Computed values

ReW₂ (space group No. 69) was studied in LDA, where its DOS within ~0.2 eV of E_F equals 0.771 states/eV per atom and its mean Fermi velocity ⟨v_F⟩ equals 6.769 10⁵ m/s.

Within PBEsol, cadmium hafnate (CdHfO₃) (space group No. 12) is found to have a formation enthalpy of -2.53 eV atom⁻¹.

Re2SSe3 (space group P-3m1) was studied in PBE+D3(BJ), where its lowest optical phonon frequency at Γ (imaginary shown as negative) equals 17.20 cm-1.

Within PBEsol, MgCdZnO3 (space group Cm) (+3% uniaxial strain along [001], other dimensions held) is found to have a mean nearest-neighbour distance of 2.026 Å, a shortest O–neighbor distance in the first coordination shell of 1.982 Å and a maximum distance from O to its first-shell neighbors of 2.221 Å.

Within PET-OMat-S (machine-learned potential), stannite copper manganese tin sulfide (space group No. 121) is found to have an average volume per atom of 20.6 Å3/atom.

Within r2SCAN, hafnium silicate (HfSiO₄) (space group No. 4) is found to have an electron effective mass m* of 0.64 m_e.

NiCoFe₂ (space group No. 10) was studied in PBE, where its net magnetic moment μ equals 1.91 Bohr magnetons per atom.

Within PET-MAD-S 1.6 (machine-learned potential), LiNaClBr (space group No. 160) (-0.75% [0001] uniaxial strain) is found to have an average volume per atom of 21.2 Å3/atom.

ordered Ge₀.₂₅Si₀.₇₅O₂ (space group No. 150) (ordered P321 structure with 12% unlike-atom pairs) was studied in rigid-ion Morse (force field), where its energy difference ΔE with respect to the P3 ordered configuration equals 1.384 meV atom⁻¹.

Within r2SCAN, Ni₂FeMn (space group No. 47) is found to have a DOS within ~0.4 eV of E_F of 0.563 states/eV per atom and a largest local magnetic moment (spin contribution) of 3.350 μ_B.

Within PBEsol, Al₃Pt₂ (space group No. 164) (-0.8% isotropic strain within the (0001) plane) is found to have a DOS within ~0.2 eV of E_F of 0.171 states/eV per atom, a strain-induced change in total energy of 2.035 meV atom⁻¹ and an average in-plane stress (tensile positive) of -2.437 GPa.

Ga5AlN6 (space group R3) was studied in PBE, where its formation enthalpy equals -0.60 eV atom⁻¹.

Within PBE, SnGeO4 (space group I-4m2) (+2.4% uniaxial strain along [001]) is found to have a theoretical minimum direct band gap of 1.351 eV.

Within r2SCAN, an atomically thin sheet of Ni₃VTe₈ (biaxial strain ε_∥ = +0.75%) is found to have a net magnetic moment μ of 0.15 Bohr magnetons per atom.

Within PBE+D3(BJ), Mo₃WS₃Se₅ (space group No. 156) (+1.6% isotropic strain within the (0001) plane) is found to have a (0001) out-of-plane strain of -0.587 %.

AlInSc₂O₆ (space group No. 146) was studied in WC, where its electron effective mass m* equals 0.49 m_e.